Simulation summary

Task: estimate the HSEsol result for a (11-20)-oriented hexagonal Pd2AsTe surface (space group P-6m2, hexagonal) (6.0 Å thick layer).
Answer: D(E) averaged from about 0.2 eV below to about 0.2 eV above E_F 0.375 states/eV per atom

Q: What does HSE06 give for a (11-20)-oriented hexagonal IrMn2N surface (space group P-6m2, hexagonal) (9.2 Å thick layer)?
A: The D(E) averaged from about 0.2 eV below to about 0.2 eV above E_F is 0.432 states/eV per atom, the spin polarization P close to the Fermi level is -13.48 % and the maximum spin magnetic moment on a single atom is 3.762 μB.

Task: estimate the HSE06 result for hexagonal Ga5Sr (space group P6/mmm, hexagonal).
Answer: D(E) averaged from about 0.2 eV below to about 0.2 eV above E_F 0.375 states/eV per atom

Task: estimate the r2SCAN result for a (10-10)-oriented trigonal Mn4WNb surface (space group P-3m1, trigonal) (4.1 Å thick layer) (remark: doubtful).
Answer: D(E) averaged from about 0.2 eV below to about 0.2 eV above E_F 0.917 states/eV per atom, spin polarization P close to the Fermi level -4.85 % and maximum spin magnetic moment on a single atom 3.720 μB